Computed values

An O atom (bonded to 2 In, 1 Ga and 1 Zn; 3.62 Å from the defect) at interstitial H (charge -1; as a hydroxyl; nearest metals Zn at 2.4 Å, Ga at 2.5 Å, Ga at 2.7 Å, Zn at 2.9 Å and Zn at 2.9 Å) in amorphous InGaZnO<sub>4</sub> (a-InGaZnO<sub>4</sub>) was studied in r²SCAN (remark: not checked against measurements; a learned potential made the glass; it may ionize in a larger cell; metals trap two of the electrons, and in HSE06 such forms are almost never as stable as charge +1; without the cell's charged background, about 0.2 eV higher per unit of positive charge; with the core hole its sign may differ), where its initial-state O 1s binding-energy shift (relative to its element's mean in the defect-free film) equals 0.32 eV and its initial-state O 1s binding-energy shift (relative to the same atom without the defect) equals -0.12 eV.

Mg3Ni2Ga [Fd-3m] (r2SCAN structure) was studied in r²SCAN + spin-orbit coupling, where its mean Fermi velocity equals 5.48 ×10⁵ m/s.

Within PBEsol + transition-state theory with r²SCAN vibrations, Al<sub>3</sub>Ta [I4/mmm, tetragonal] (stoichiometric compound, Al3Ti-type (D0_22) structure) (remark: the same calculation in r2SCAN missed its lab check on diffusion in compounds; a lower path may exist) is found to have a Arrhenius activation energy at 300 °C of the net-transport (not tracer) diffusivity of Ta (in the basal plane) of 4.01 eV, a log10 of the net-transport (not tracer) diffusivity of Ta in cm²/s at 100 °C (in the basal plane) of -54.8, a log10 of the net-transport (not tracer) diffusivity of Ta in cm²/s at 300 °C (in the basal plane) of -35.9 and a log10 of the net-transport (not tracer) diffusivity of Ta in cm²/s at 400 °C (in the basal plane) of -30.7.

gaseous SnCl3(SMe) (name: trichloro(methanethiolato)tin) was studied in ωB97X-D3(BJ), where its shortest Sn-Cl distance (center to ligand) equals 2.284 Å, its longest Sn-Cl distance (center to ligand) equals 2.295 Å, its Sn-S distance equals 2.333 Å, its smallest Cl-Sn-Cl angle equals 105 degrees, its largest Cl-Sn-Cl angle equals 109 degrees and its Cl-Sn-S angle equals 111 degrees.

Within PBEsol on HSE06 geometries, V<sub>O</sub>-V<sub>Si</sub> in α-quartz SiO<sub>2</sub> (charge -1, spin 1/2, about C1 symmetry, nucleus: O with 2 Si at 1.60 to 1.65 Å, 2.7 Å from the atom with the most spin) is found to have an isotropic ¹⁷O hyperfine coupling a of -7.19 MHz, an axial ¹⁷O hyperfine coupling b (A∥ = a + 2b) of -2.17 MHz, a quadrupole coupling eQVzz/h of ¹⁷O of -5.37 MHz and a net spin on the atom (in its Voronoi cell) of 0.013 electrons.

LiNbO<sub>3</sub> [R3c, rhombohedral] (LiNbO<sub>3</sub> prototype, [10-1-1] tensile loading, all other stresses zero) was studied in r²SCAN, where its distance between the Nb-O neighbours that the load stretches most (at 0% tensile strain) equals 2.135 Å, its distance between the Nb-O neighbours that the load stretches most (at 1% tensile strain) equals 2.174 Å, its distance between the Nb-O neighbours that the load stretches most (at 2.5% tensile strain) equals 2.235 Å, its distance between the Nb-O neighbours that the load stretches most (at 5% tensile strain) equals 2.336 Å, its distance between the Nb-O neighbours that the load stretches most (at 7.5% tensile strain) equals 2.440 Å and its distance between the Nb-O neighbours that the load stretches most (at 8.8% tensile strain) equals 2.493 Å.

Within harmonic transition-state theory on RPBE//rev-vdW-DF2, the reaction CH3CHCH2* → CH3CCH2* + H* on Al/Rh-terminated RhAl(110) is found to have a log10 of the forward rate constant in s⁻¹ (200 °C) of 3.6, a log10 of the forward rate constant in s⁻¹ (300 °C) of 5.2, a log10 of the forward rate constant in s⁻¹ (400 °C) of 6.3, a log10 of the backward rate constant in s⁻¹ (300 °C, per site at unit coverages) of 8.9 and a log10 of the reaction probability per collision from the gas (300 °C) of -10.7.

Within r²SCAN-D4/SMD//B3LYP-D4 with no outer waters, aqueous complex formation ([Hg(NH<sub>3</sub>)<sub>3</sub>(H<sub>2</sub>O)<sub>2</sub>]^2+ + NH<sub>3</sub> = [Hg(NH<sub>3</sub>)<sub>4</sub>]^2+ + 2 H<sub>2</sub>O) (remark: the same calculation in ωB97M-V/SMD missed its lab check; the method's mean absolute error on like measurements is 8.8 log units) is found to have a log10 of the binding constant at 25 °C of 4.0.

Within r²SCAN, a Ga atom (bonded to 4 O; 3.56 Å from the defect) at interstitial H (charge +1; as a hydroxyl; nearest metals Ga at 2.5 Å, Ga at 2.7 Å, Ga at 2.8 Å, Ga at 2.8 Å and Ga at 2.8 Å) in amorphous Ga<sub>2</sub>O<sub>3</sub> (a-Ga<sub>2</sub>O<sub>3</sub>) (remark: not checked against measurements; a learned potential made the glass; without the cell's charged background, about 0.2 eV higher per unit of positive charge; with the core hole its sign may differ) is found to have an initial-state Ga 1s binding-energy shift (relative to its element's mean in the defect-free film) of 0.20 eV and an initial-state Ga 1s binding-energy shift (relative to the same atom without the defect) of 0.09 eV.

The reaction [C4H11O3P]* + Ru(tmm)(CO)3 → [C4H11O3P]Ru(tmm)(CO)2* + CO (Ru(tmm)(CO)3 = tricarbonyl(trimethylenemethane)ruthenium) at a full inhibitor layer of butylphosphonic acid (bound by BuPO3H2 + OH* → PC4H10O3* + H2O; 4.5 per nm²) on monoclinic ZrO<sub>2</sub>(-111), hydroxylated (4.5 bridging OH per nm²) (A = 1.33 nm² per cell) was studied in rev-vdW-DF2//r²SCAN+rVV10 (remark: not checked against measurements; an unconfirmed saddle; the reference layer relaxed to a lower form), where its transition-state energy (relative to the separated reactants) equals 1.74 eV and its activation barrier (from the adsorbed state) equals 2.24 eV.

Within r²SCAN, an O atom (bonded to 1 Ga and 3 Zn; 2.96 Å from the defect) at an O vacancy holding one H (charge -1; as H on metal; the missing O was bonded to 1 In and 3 Zn; nearest metals Ga at 1.5 Å, In at 1.8 Å, Zn at 2.5 Å, Zn at 2.6 Å and Zn at 3.3 Å) in amorphous In-Ga-Zn-O (In:Ga:Zn = 1:1:4) (remark: not checked against measurements; a learned potential made the glass; metals trap two of the electrons, and in HSE06 such forms are almost never as stable as charge +1; without the cell's charged background, about 0.2 eV higher per unit of positive charge; with the core hole its sign may differ) is found to have an initial-state O 1s binding-energy shift (relative to its element's mean in the defect-free film) of 0.13 eV and an initial-state O 1s binding-energy shift (relative to the same atom without the defect) of -0.07 eV.

interstitial H atom in the vicinity of the a-HfO<sub>2</sub>/a-In<sub>3</sub>GaZn<sub>2</sub>O<sub>8</sub> interface (amorphous HfO<sub>2</sub> layer, 0.1 Å away from interface 2, bonded to 1 oxygen when the charge is +1, and to 1 hafnium and 1 indium when it is -1) was studied in HISS (remark: one site in one model; a metastable level in HSE06; its depth differs with its charge; the same calculation in HSE06 missed its lab check), where its transition level above valence band of amorphous In3GaZn2O8 (0/-1) equals 1.72 eV.